Simulation summary

compound  symmetry  case  functional  remark  result
wurtzite AlN  P63mc  S on N's site next to S on N's site, charge 0, atom: S with 4 Al at 2.20 to 2.42 Å, part of the defect  HSE06 ΔSCF on r2SCAN geometries  such values missed their lab check, which had only other elements  S 2p BE shift referenced to the sulfur-on-nitrogen defect with charge +1 -0.78 eV
a-Si:H with 10 at.% H (H12Si108 model)  -  reaction Si-H + HBr → Si-Br + H2 of one molecule with one Si-H bond, at one 1.5 Å bond picked for a low product, with the attacked Si bonded to 1 H and 3 Si, and the leaving H to 1 Si, with the molecule beside it, before it reacts  r2SCAN+rVV10  a learned potential made the glass  interatomic distance from the attacked Si center to the leaving-group H 1.48 angstrom; interatomic distance from the attacked Si center to the Br of the reacting molecule 3.97 angstrom; distance d(Br–H) between the molecule's Br and the H being transferred 1.46 angstrom; d(H_leaving–H_transferred) 2.49 angstrom
non-crystalline Ga-Zn oxide of metal composition Ga:Zn = 2:1  -  O atom (bonded to 1 Ga and 2 Zn; 3.45 Å from the defect) at an O vacancy (charge +2; the missing O was bonded to 2 Ga and 2 Zn; nearest metals Ga at 2.1 Å, Ga at 2.3 Å, Zn at 2.4 Å, Zn at 2.7 Å and Ga at 3.6 Å)  DFT (r2SCAN)  such values missed their lab check; a learned potential made the glass  NQCC C_Q for ¹⁷O 5.06 MHz; quadrupolar asymmetry parameter ηQ 0.87
non-crystalline In–Ga–Zn oxide with [In]:[Ga]:[Zn] = 3:1:1  -  Ga atom (bonded to 4 O; 3.74 Å from the defect) at an O vacancy (charge 0; the missing O was bonded to 2 In and 2 Zn; nearest metals Zn at 1.4 Å, Zn at 1.5 Å, In at 2.4 Å, In at 2.6 Å and Zn at 3.6 Å)  DFT (r2SCAN)  not checked against measurements; a learned potential made the glass; with the core hole its sign may differ  initial-state ΔBE(Ga 1s) vs. the Ga mean in the defect-free film 0.17 eV; initial-state ΔBE(Ga 1s) vs. the same atom without the defect -0.03 eV
non-crystalline In–Ga–Zn oxide with [In]:[Ga]:[Zn] = 1:1:2  -  O atom (bonded to 1 In, 1 Ga and 2 Zn; 2.91 Å from the defect) at an O vacancy holding one H (charge +1; as H on metal; the missing O was bonded to 2 Ga and 1 Zn; nearest metals Ga at 1.7 Å, Zn at 2.1 Å, Ga at 2.4 Å, Zn at 3.5 Å and Zn at 3.6 Å)  HSE06 on r2SCAN geometries  such values missed their lab check; a learned potential made the glass  NQCC C_Q for ¹⁷O 3.47 MHz
O2 adsorbed on fluorinated monoclinic ZrO2(001), with 7.5 bridging F per nm²  -  coverage 0.93 per nm², intact  r2SCAN+rVV10  -  Bader net charge on the adsorbed molecule or its fragments 0.01 e; adsorption-induced vacuum level shift -0.22 eV; absolute value of the Hirshfeld magnetic moment on the adsorbate 1.95 μ_B
hydroxylated α-Al2O3(0001) surface with 15.3 bridging OH groups per nm²  -  band of the antisymmetric Mo-F stretch of F bonded to Mo (mixed with the Mo-O stretch of OH bonded to Mo; the higher in wavenumber of 2 such; one mode per cell) at the reacting site after the step O-MoF5* + H2O → O-MoF4(OH)* + HF (earlier: MoF6 binds at O-H and loses F as HF), 1.4 nm² cell  DFT (PBEsol)  not checked against measurements; the product may have lower forms; less sure, as it couples to atoms that were held  IR intensity per cell from the dynamic dipole normal to the surface 1.6 km/mol
loss of one Cl from adsorbed Mo((CH3)3CN)2Cl2 to give adsorbed Mo((CH3)3CN)2Cl and an adsorbed Cl atom on Mo(110) carrying 14.3 Al per nm²  -  1.75 nm² cell  harmonic transition-state theory on optB88-vdW//rev-vdW-DF2  the same calculation in rev-vdW-DF2 missed its lab check on clean surfaces' barriers; may be too fast, as any rise to the separated fragments isn't counted  common logarithm of the reaction probability per molecule striking the surface from the gas at 300 °C 0.0
In–N bond cleavage in InF2(H2O)-NHIn(OH)2(H2O) (a cluster model of InN) by OH⁻ in aqueous solution  -  3 further explicit waters, etchant at 1 mol/L, hydrolysis  ωB97M-V/SMD//B3LYP-D4  this method missed its lab check; the metal has fewer neighbors than in many solids, so may react far more easily than its film; the metal may hold too few waters; ωB97M-V's barriers on metals are below measured ones; forms with a further bridge, which can be much lower, were left out  gas-phase electronic component of the free-energy barrier at 25 °C 65.0 kJ/mol; continuum solvation contribution to ΔG‡ at 25 °C -2.5 kJ/mol; ΔZPE‡ at 25 °C -2.6 kJ/mol; ΔH‡_thermal (25 °C, excl. ZPE) -2.3 kJ/mol; entropic contribution (−TΔS‡) to the Gibbs free energy of activation at 25 °C 5.4 kJ/mol
NO on Cl-precovered Ru(0001) (5.9 Cl/nm²)  -  1.02 nm² cell  optB88-vdW//rev-vdW-DF2  the same calculation in rev-vdW-DF2 missed its lab check on clean surfaces  chemisorption or physisorption energy (negative if bound) -2.66 eV; change in adsorption energy relative to the clean surface (positive = weaker binding) 0.13 eV
Ti5Si3  P63/mcm  interstitial Cl next to a vacancy of Ti, vacancy on the 6g Ti site  DFT (PBEsol)  not checked against measurements; a lower pair with a displaced host atom isn't counted  formation energy above that of the most favorable Cl site, at the Ti-rich extreme where the formation energy of a native defect falls to zero 3.44 eV; formation energy above that of the most favorable Cl site, at the Si-rich extreme where the formation energy of a native defect falls to zero 2.02 eV; formation energy relative to the most stable Cl site, at the midpoint of the chemical potential range 2.73 eV
bare RuAl (110) substrate  -  C atom (bonded to H and 2 C, and to Ru and Al of the surface) of intact adsorbed CoCp2, coverage 1.00 per nm²  r2SCAN ΔSCF on r2SCAN+rVV10 geometries  its lab check passed, but had no case like this; partly dissociated, with a bond stretched by over 18%; may be in another magnetic state; at best metastable, as a reacted form is lower  C 1s core-level binding energy (CLBE, Fermi-level reference, aligned to one measured peak) 284.07 eV
O2 adsorbed on GaAs(110), with one OH on each top Ga and one H on each top As  -  coverage 0.74 per nm², intact  r2SCAN+rVV10  the surface is metastable, as it has a lower form; a bond of the surface opens  shortest O(adsorbate)-As(surface) bond length 2.03 angstrom; shortest O(adsorbate)-Ga(surface) bond length 1.87 angstrom; largest O-O bond length change, adsorbed minus free molecule 0.268 angstrom
quartz (O2Si)  P3_221  interstitial boron atom (B_i), net spin 0 μB at charge +1 and 1 μB at charge 0, in a metastable form at charge 0  HISS + one-dimensional multiphonon theory with HSE06 coupling  one charge is never the lowest (negative U); from an extrapolated curve; near or past the s-wave limit, so it only shows fast capture; such values missed their lab check badly, and real capture can be far faster  σn(T = 300 K) for direct multiphonon capture of an electron at a defect of charge +1 2.1e-13 cm²
β-Si3N4  P63/m  interstitial Rh, charge -2, spin 1/2, about C3h symmetry, nucleus: Si with 4 N at 1.77 to 1.85 Å and 1 Rh at 2.47 Å, 2.47 Å from the atom with the most spin, mean of 3 alike  PBEsol on HSE06 geometries  this charge is never the stable one; the isotropic part lacks core polarization  A_iso(²⁹Si) -23.7 MHz; ²⁹Si anisotropic hyperfine parameter b (with A∥ = a + 2b) -5.14 MHz
gaseous Mg(NH2)(NHtBu)  -  name: amido(tert-butylamido)magnesium  r2SCAN-D4//ωB97X-D3(BJ)  not checked against measurements  vertical ionization potential 7.31 eV; adiabatic IE 7.14 eV; EA (adiabatic) 0.39 eV; anion VDE 0.96 eV
wurtzite OZn  P6_3mc  nickel at the zinc position (Ni_Zn), net spin 3 μB at charge +1 and 2 μB at charge 0  DFT (r2SCAN)  the carrier changes its orbital on the way; from an extrapolated curve; such barriers missed their lab check, and real ones can be far lower  classical electron trapping barrier from configuration-coordinate potential energy curves, defect charge +1 before capture 0.00 eV
Ni2Si  Pnma  dissolved Co, rich limits set by the pure elements or spontaneous vacancies, ignoring other compounds  RPBE on r2SCAN geometries  not checked against measurements  Ni-rich equilibrium activation enthalpy of interstitial diffusion, with its most stable site as the zero of energy 3.33 eV; Si-rich equilibrium activation enthalpy of interstitial diffusion, with its most stable site as the zero of energy 4.10 eV
non-crystalline In-Ga oxide of metal composition In:Ga = 2:1  -  O atom (bonded to 2 In and 1 Ga; 3.13 Å from the defect) at interstitial H (charge -1; as a hydroxyl; nearest metals In at 2.6 Å, In at 2.6 Å, In at 2.6 Å, Ga at 2.8 Å and In at 2.9 Å)  DFT (r2SCAN)  not checked against measurements; a learned potential made the glass; it may ionize in a larger cell; metals trap two of the electrons, and in HSE06 such forms are almost never as stable as charge +1; without the cell's charged background, about 0.2 eV higher per unit of positive charge; with the core hole its sign may differ  initial-state ΔBE(O 1s) vs. the O mean in the defect-free film -0.26 eV; initial-state ΔBE(O 1s) vs. the same atom without the defect -0.30 eV
HfO4Zr  Pc  scandium–vacancy complex (Sc_Hf–V_O), on the O site with 2 Hf + 2 Zr neighbours at a mean 2.19 Å, net spin 1 μB at charge 0 and 0 μB at charge -1, in a metastable form at charge 0  DD-r2SCAN  -  mass-weighted atomic displacement between the relaxed 0 and -1 charge states 2.38 amu^½ Å; maximum atomic displacement between charge states 0 and -1 0.11 angstrom
reactant-side complex (gas-phase ligand exchange, WH3Cl3 + BH3 → WH4Cl2 + BH2Cl)  -  singlet  ωB97X-D3(BJ)  -  length of the W–Cl bond that is cleaved in the reaction 2.29 angstrom; W–Cl Mayer BO (bond cleaved in the reaction) 1.18; length of the B–H bond that is cleaved in the reaction 1.29 angstrom; B–H Mayer BO (bond cleaved in the reaction) 0.60; W-H bond distance (bond that forms during the reaction) 1.89 angstrom; Mayer bond order for the tungsten–hydrogen bond established in the course of the reaction 0.35
Al(CH3)2Cl* → Al(CH3)Cl* + CH3* on PF3-precovered (2.9 nm⁻²) Al/Ir-terminated IrAl(110)  -  1.02 nm² cell  RPBE//rev-vdW-DF2  a bond is so stretched that an adsorbate may be little more than its pieces; it may split as it lands; the saddle has no imaginary mode on a rigid slab  activation energy from the adsorbed reactant 0.25 eV
reaction Al(CH3)3* → Al(CH3)2* + CH3* on Al-terminated θ-CuAl2(001) precovered with 2.2 Me-amd per nm²  -  1.83 nm² cell, Me-amd: N,N'-dimethylacetamidinate  r2SCAN+rVV10//rev-vdW-DF2  this method puts whole depositions too far uphill; the layer has a lower arrangement that the search missed  ΔE_rxn (species adsorbed separately) -0.16 eV
bare InAs (110) substrate  -  surface In atom (bonded to 3 As, and to N of the adsorbate; 0.2 Å below the adsorbate-free surface's top heavy atom) beside the adsorbed product of the step NH3 → NH2* + H* (NH3 dissociates at a bond to H), coverage 0.64 per nm²  r2SCAN ΔSCF on r2SCAN+rVV10 geometries  its lab check passed, but had no case like this; the product may have lower forms  In 3d5/2 core-level shift with respect to the substrate line -0.30 eV; initial-state contribution to the In 3d5/2 core-level shift relative to the substrate peak -0.62 eV; In 3d5/2 core-level shift from the substrate line (final-state part only) 0.32 eV